First-principles data

## Ni2Al3 [P-3m1], I trapped at a vacancy of Al, the lowest of the inequivalent Al sites, I next to 5 Ni and 6 Al
r²SCAN results
shortest I-Ni distance: 2.45 Å
shortest I-Al distance: 2.90 Å
distance of I from the nearest ideal Al site (a vacated one): 0.09 Å